PET-OMat-S (machine-learned potential) run on Al2 Bi1 La1 O6 [R32], point defect Pb_Bi, 1 in 4 finished: substitution energy = 0.4 eV
r2SCAN+D3(BJ) run on Si6 Ti2 V1 [C222], neutral point defect Va_Ti, 36-atom cell finished: density of states within about 0.4 eV of the Fermi level = 0.371 states/eV per atom
HSE run on C5 Hf2 Ti6 [Cm], neutral point defect V_C (site 1 of 4), 26-atom cell, from the pure elements (remark: doubtful: it includes the strain energy of another functional's geometry) finished: defect formation energy = 3.3 eV
PET-MAD-S 1.6 (machine-learned potential) run on C1 N4 Si3 [Pm] finished: energy of formation = -0.5 eV per atom
r²SCAN run on Al5 Ga1 N8 Sc2 [Cm], neutral point defect V_Al (site 3 of 4), 32-atom cell, from the pure elements (remark: doubtful) finished: defect formation energy = 9.1 eV
HISS run on Fe3 Pt4 Ti2 [C2/m] finished: theoretical band gap = 0.0 eV
SevenNet-l3i5 (machine-learned potential) run on Co1 Ni1 Ru1 V1 [Pmmm], neutral point defect Co_Ru, 32-atom cell, from the pure elements finished: defect formation energy = -0.3 eV
HSE06+D3 run on Hf2 S5 Se1 Ti1 [Cm] finished: lattice constant a = 13.44 Å, lattice constant b = 3.568 Å, lattice constant c = 8.698 Å, density = 5.378 g/cm³, mean distance to the nearest neighbour = 2.485 Å, β of the conventional cell = 107.5 °
GGA-PBEsol run on C2 N2 Nb1 Ta3 [P6̄m2], neutral point defect V_C, 32-atom cell, from the pure elements finished: defect formation energy = 1.4 eV
PBEsol+DMFT run on RhNi3 [Pm-3m], (111) surface, 8.2 Å film finished: largest lasting moment of a d shell in the paramagnet = 0.431 μB, largest instantaneous moment of a d shell = 1.236 μB, mass enhancement of the quasiparticles = 2.078
r²SCAN run on Cd1 Ga1 Sb1 Se1 [R3m], point defect S_Sb, 1 in 13 finished: lattice constant a = 4.318 Å, lattice constant c = 21.31 Å, mean distance from the doped site to its 4 nearest neighbours = 2.555 Å, change in volume per atom = -0.565 %
GGA-PBEsol run on Mg2 O1 Sc6 [Fm3̄m] finished: bulk modulus = 66 GPa
GGA-PBEsol run on CaMoSiO5 [C2/c] finished: lattice constant a = 6.646 Å, lattice constant b = 8.747 Å, lattice constant c = 7.188 Å
mBEEF run on Ga2 Pd1 Ru1(110) slab [P4/mmm], 6.5 Å film (remark: doubtful: it includes the strain energy of another functional's geometry) finished: surface energy = 1.4 J/m²
rigid-ion Morse (force field) run on SrCaGe4O10 [P1] (remark: doubtful) finished: bulk modulus = 138 GPa
DFT-LDA run on Al3 Ga1 In2 Sb6 [P1], point defect Ge_Al (site 1 of 2), 1 in 9 (remark: doubtful: it includes the strain energy of another functional's geometry) finished: substitution energy = 1.2 eV
r²SCAN run on Co1 Si2 Ti3(100) slab [Pnnm], 12.6 Å film finished: work function = 4.2 eV
SevenNet-0 (machine-learned potential) run on As4 P1 Se3 Y8 [R3̄m], neutral point defect V_Se, 32-atom cell, from the pure elements finished: defect formation energy = 4.3 eV
GGA-PBEsol run on Fe6 Ni1 Pt5(001) slab [Immm], 11.2 Å film finished: net moment = 1.6 μB per atom
HSE run on Rh1 Ta1(001) slab [P4/nmm], 11.9 Å film finished: theoretical band gap = 0.0 eV [lab value: bulk Rh1 Ta1 (phase not stated): band gap = 0 eV (a metal, no gap)]
r²SCAN run on YScN2 [Pmm2], Si substituting for N (site 6 of 8), 1 in 16 finished: lattice constant a = 4.768 Å, lattice constant b = 4.785 Å, lattice constant c = 9.586 Å, mean distance from the doped site to its 6 nearest neighbours = 2.532 Å, change in volume per atom = 4.127 %
rVV10 run on β-V₂O₅, point defect Pb_V (4-fold site), 1 in 8 finished: substitution energy = 7.3 eV
GGA-PBEsol run on Ir7 Rh2 [P3̄1m] finished: density of states within about 0.2 eV of the Fermi level = 1.012 states/eV per atom
r²SCAN run on Ga1 Mg4 Rh1 [I4/mcm] finished: lattice constant a = 6.510 Å, lattice constant c = 10.82 Å